BiLaOSSe, isolated sheet | r2SCAN meta-GGA (remark: doubtful: it includes the strain energy of another functional's geometry) | energy of mixing from LaOBiS2 and LaOBiSe2 as such sheets -18.07 meV/atom